First-principles data

formula	symmetry	system	method	remark	C_Q(⁴⁷Ti) [MHz]	η_EFG
rutile TiO2	P42/mnm	Mg on Ti's site next to a vacancy of O, charge -1, spin 1/2, about C1 symmetry, nucleus: Ti with 6 O at 1.91 to 2.03 Å, 3.53 Å from the atom with the most spin, mean of 2 alike	HSE06	not checked against measurements	-14.5	0.39